compound	symmetry	case	method	result
InGa2Al2Sb5	C2	-	r2SCAN meta-GGA	net magnetic moment μ 0.0 μB per atom
NaAs2F7	Imm2	gap: HSE06, wavelength: 589, thickness: 500	r²SCAN+rVV10 with independent particles and HSE06's gap, at long wavelengths	static refractive index in the independent-particle approximation 1.59; static birefringence Δn (IPA) 0.139